Computed values

| formula | symmetry | case | method | remark | result |
|---|---|---|---|---|---|
| amorphous Si<sub>3</sub>N<sub>4</sub> with surface densities of 4.3 NH<sub>2</sub> and 4.3 NH per nm² | - | reaction N-H* + Mo(NtBu)2(NMe2)2 → N-Mo(NtBu)2(NMe2)* + HNMe2 (Mo(NtBu)2(NMe2)2 = bis(tert-butylimido)bis(dimethylamido)molybdenum) at a full inhibitor layer of acetic acid (bound by AcOH + NH2* → C2H3O2* + NH3; 4.3 per nm²), 1.16 nm² cell | HSE06-D3(BJ)//r2SCAN+rVV10 | not checked against measurements; its edge-sharing tetrahedra may be unusually reactive; one patch of a glass that a learned potential made; the slab has a lower form | reaction energy from the separated reactants to the adsorbed products 1.16 eV; overall reaction energy, separated reactants to separated products 0.28 eV |
| SiH<sub>2</sub>OCH(CH<sub>2</sub>N(CH<sub>3</sub>)<sub>2</sub>)(CH<sub>3</sub>)(ads) on Ni(111) | - | - | RPBE//rev-vdW-DF2 | the same calculation in rev-vdW-DF2 missed its lab check | E<sub>f</sub> vs. CH<sub>4</sub>(g), NH<sub>3</sub>(g), H<sub>2</sub>O(g), SiH<sub>4</sub>(g) and H<sub>2</sub>(g) 4.73 eV |
| substrate-free HfO<sub>2</sub> film 3 cation layers thick, cut parallel to the (101) plane of the tetragonal P42/nmc crystal | - | indexed on a 3.6 × 3.6 × 5.2 Å cell, with 4 H2O taken up on each face per 45 Å² cell | HSE06 on r2SCAN+rVV10 geometries | not checked against measurements; it may have no barrier to the lower form; sensitive to the arrangement of H; only metastable; the k-mesh can miss a band edge | electron affinity from the bulk CBM, averaged over both surfaces 0.19 eV |
| VSi<sub>2</sub> | P6<sub>2</sub>22 | B interstitial defect (B<sub>i</sub>) | r2SCAN + defect scattering theory | not checked against measurements; only the initial slope, as a whole at.% may add far less | direction-averaged residual resistivity per atomic percent in the dilute limit 43.2 μΩ cm per at.%; a-axis residual resistivity per atomic percent in the dilute limit 54.2 μΩ cm per at.%; specific residual resistivity along the c axis (dilute limit) 21.0 μΩ cm per at.% |
| padmaite (BiPdSe) | - | r2SCAN structure | r2SCAN+SOC + Boltzmann transport with a constant mean free path | not checked against measurements | transverse orbital magnetoresistance Δρ/ρ at Bλ = 100 T nm (averaged over three axes) 1.9 %; transverse orbital magnetoresistance Δρ/ρ at Bλ = 1000 T nm (averaged over three axes) 69 %; relative resistivity change from orbital motion in a longitudinal magnetic field, averaged over three axes at Bℓ = 100 T nm 0.98 %; relative resistivity change from orbital motion in a longitudinal magnetic field, averaged over three axes at Bℓ = 1000 T nm 22 % |
| W | Im-3m | Mg on W's site | r2SCAN meta-GGA | the same calculation in PBEsol missed its lab check | triply degenerate eigenvalue of the elastic dipole tensor (> 0 for dilatation of the crystal) 0.7 eV |
| initially bare Ge(100), with buckled dimers (p(2×2)), after adsorbing 1.6 O per nm² | - | 1.28 nm² cell | HSE06//r2SCAN+rVV10 | a rebuilt layer, which a real surface needn't reach; r2SCAN+rVV10 missed its lab check on level shifts | highest occupied state of the slab's upper half relative to the vacuum level -5.34 eV; LUMO energy of the top half of the slab with respect to the vacuum level -4.35 eV |
| gaseous Ru(CO)3(CNMe) | - | name: tricarbonyl(methyl isocyanide)ruthenium | B2GP-PLYP-D3(BJ)//ωB97X-D3(BJ) | not checked against measurements | IP_ad 7.00 eV; VEA 0.77 eV; EA (adiabatic) 1.35 eV; anion VDE 2.10 eV |
| methylated amorphous SiO2 (a model of SiOCH), with 2.8 Si-CH3 and 1.4 OH per nm² | - | inhibitor layer of tris(dimethylamino)(methyl)silane (bound by SiMe(NMe2)3 + H* → SiC5H15N2* + C2H7N), 1.45 nm² cell | ωB97M-V//r2SCAN+rVV10 | r2SCAN+rVV10 missed its lab check on layers' densities and losses; another form might fill its gaps; one patch of a glass that a learned potential made; the slab may have a lower form | differential reaction energy per molecule between coverages of 0 and 0.7 nm⁻² -1.24 eV; differential reaction energy per molecule between coverages of 0.7 and 1.4 nm⁻² 0.10 eV |
| one Al atom on free-standing graphene with a single C vacancy | - | - | HSE06+rVV10 on r2SCAN+rVV10 geometries | not checked against measurements; leaving the opening costs more | penetration barrier through the sheet from the landing site 1.24 eV |
| wurtzite AlN | P6<sub>3</sub>mc | Be-C pair (Be<sub>Al</sub>–C<sub>N</sub>), charge 0, C3v symmetry, atom: the defect's C, with 3 Al as neighbours | RPBE at r2SCAN's lattice | - | highest single-atom vibrational wavenumber with all other atoms frozen 719 cm-1 |
| the reaction CCCCC* → CCC* + C2* on Al/Rh-terminated RhAl(110) | - | - | rev-vdW-DF2 | this method missed its lab check | barrier height from the adsorbed reactant to the transition state 1.75 eV |
| the gas-phase reaction SeHBr → SeH + Br | - | - | CCSD(T)//PBE0-D3(BJ) | - | reaction enthalpy for bond cleavage at 298 K 201.1 kJ mol⁻¹ |
| Si0.5Ge0.5(100), with OH on each dimer's Si and H on its Ge, on alternate sides of the row, after replacing 2.4 OH per nm² by F | - | 1.23 nm² cell | r2SCAN+rVV10 | one random arrangement of the alloy; this method missed its lab check on level shifts | highest occupied state of the slab's upper half relative to the vacuum level -5.39 eV; LUMO energy of the top half of the slab with respect to the vacuum level -4.06 eV |
| an isolated pair of neutral Sc and Ta atoms | - | lowest electronic state found, relative to the separate atoms | scalar-relativistic MP2 | not checked against measurements | interaction energy at a separation of 0.4 Å 3952.3 eV; interaction energy at a separation of 0.45 Å 2752.2 eV; interaction energy at a separation of 0.5 Å 1964.7 eV; interaction energy at a separation of 0.6 Å 1072.7 eV; interaction energy at a separation of 0.7 Å 617.2 eV; interaction energy at a separation of 0.8 Å 360.9 eV |
| amorphous In-Ga-Zn oxide (In:Ga:Zn = 5:1:3) | - | O atom (neighbours Ga at 1.83 Å (which has 4 O), Zn at 1.95 Å (4 O), Zn at 2.03 Å (5 O), In at 2.19 Å (5 O); 3.55 Å from the defect) at interstitial H (charge -1; as H on metal; nearest metals Zn at 1.7 Å, In at 1.9 Å, In at 2.9 Å, Zn at 3.1 Å and In at 3.5 Å) | HSE06 on r2SCAN geometries | such values missed their lab check; a learned potential made the glass; usually not the lowest form at this charge; includes a lasting rearrangement of the glass | ¹⁷O quadrupolar coupling constant C_Q 2.41 MHz; quadrupole asymmetry parameter η 0.83 |